Computed values

Within PBEsol Born charges, the cell's unreacted Si-H bonds (5, held in place) around the step Si-H* + MoO2Cl2 → Si-MoO2Cl* + HCl on Si(111):H with one H on every atop site (computational cell 1.2 nm² in area) (remark: not checked against measurements; the product may have lower forms; rough, from few k-points) is found to have a ΣI_IR of their stretches (after the step, E ∥ surface normal) of 26 km/mol.
Within PBEsol Born charges, the cell's unreacted O-H bonds (2, held in place) around the step O-H* + Hf(OMe)4 → O-Hf(OMe)3* + MeOH on α-cristobalite SiO2(101) with 4.9 single silanols per nm² (1.6 nm² cell) (remark: not checked against measurements; rough, from few k-points) is found to have a total IR absorption intensity of these bonds' stretches in the step's initial state (E-field along the surface normal) of 12 km/mol.
The cell's unreacted Ge-H bonds (8, held in place) around the step H2S(g) → SH* + H* (at two bonded surface atoms (bare Ge and bare Ge)) on otherwise H-passivated (110) surface of Ge (computational cell 1.4 nm² in area) was studied in PBEsol Born charges (remark: not checked against measurements; the product may have lower forms; rough, from few k-points), where its ΣI_IR of their stretches (after the step, E ∥ surface normal) equals 113 km/mol.
Within PBEsol Born charges, the cell's unreacted N-H bonds (23, held in place) around the step N-H* + SiH2I2 → N-SiH2I* + HI on (0001) surface of β-Si<sub>3</sub>N<sub>4</sub> bearing 6.0 NH<sub>2</sub> and 6.0 NH per square nanometer (computational cell 1.5 nm² in area) (remark: not checked against measurements; rough, from few k-points) is found to have a total IR absorption intensity of these bonds' stretches in the step's initial state (E-field along the surface normal) of 222 km/mol.
Within PBEsol Born charges, the cell's unreacted Si-H bonds (3, held in place) around the step Si-H* + SiMe3(NMe2) → Si-SiMe3* + HNMe2 on dimerized 2×1 (100) surface of Si<sub>0.5</sub>Ge<sub>0.5</sub> with one hydrogen atom chemisorbed on each dimer atom (computational cell 1.2 nm² in area) (remark: not checked against measurements; one random arrangement of the alloy; rough, from few k-points) is found to have a total IR absorption intensity of these bonds' stretches in the step's initial state (E-field along the surface normal) of 39 km/mol.
The cell's unreacted O-H bonds (16, held in place) around the step O-H* + SiMe3(NMe2) → O-SiMe3* + HNMe2 on hydroxylated α-Al<sub>2</sub>O<sub>3</sub>(0001) surface with 15.3 bridging OH groups per nm² (computational cell 1.4 nm² in area) was studied in PBEsol Born charges (remark: not checked against measurements; rough, from few k-points), where its total IR absorption intensity of these bonds' stretches in the step's initial state (E-field along the surface normal) equals 97 km/mol.